Computed values

| Crystal | Symmetry | System | Theory | Surface formation energy [J/m2] |
|---|---|---|---|---|
| (11-20)-oriented intermetallic AgAl surface | P-6m2 | 5.9 Å film | DFT (PBE) | 0.82 |